Computed values

formula; system; theory; remark; result
Si(110)/SiO₂ interface; Si dangling bond (backed by three Si, a centre of the Pb family) near the interface, 0.9 Å into the Si from interface 1, total charge 0, reaction: Si• + H2O → Si-OH + H; r2SCAN+rVV10; "one path at one site in one model; the bonds that change differ from those named; the released atom ends up bonded, not free; not checked against measurements"; "transition-state energy, ETS, with the bare neutral dangling bond and H₂O in the gas phase as the energy zero 0.48 eV; formation energy of the final state from the neutral dangling bond and gas-phase H₂O -0.48 eV"
threefold-coordinated Ga with a dangling bond, bonded to two As and one O, near the interface of Al₂O₃ on the cation-terminated In₀.₅Ga₀.₅As(001) surface; 0.5 Å into the In0.5Ga0.5As from interface 2, the lower cation-terminated (001) face of In0.5Ga0.5As against Al2O3, total charge 0, reaction: Ga• + H2O → Ga-OH + H; HISS; "one path at one site in one model; the released atom ends up bonded, not free; not checked against measurements"; transition-state energy, ETS, with the bare neutral dangling bond and H₂O in the gas phase as the energy zero 0.65 eV
unsaturated bond on a Si atom bonded to three O atoms, close to the interface of SiO₂ on Si₀.₅Ge₀.₅(001) strained to match Si; 3.6 Å into the amorphous SiO2 from interface 2, total charge 0, reaction: Si• + H2O → Si-OH + H; LC-ωPBE; "one path at one site in one model; an end point may not be fully relaxed; more than one step, with one saddle converged; not checked against measurements"; transition-state energy, ETS, with the bare neutral dangling bond and H₂O in the gas phase as the energy zero 0.54 eV
Si DB backed by three Si atoms near the Si(001)/HfO₂ interface; 0.7 Å into the Si from interface 2, the lower (001) face of Si against HfO2, total charge 0, reaction: Si• + H2O → Si-OH + H; RPBE; "one path at one site in one model; the released atom ends up bonded, not free; an end point may not be fully relaxed; more than one step, with one saddle converged; not checked against measurements"; transition-state energy, ETS, with the bare neutral dangling bond and H₂O in the gas phase as the energy zero 0.13 eV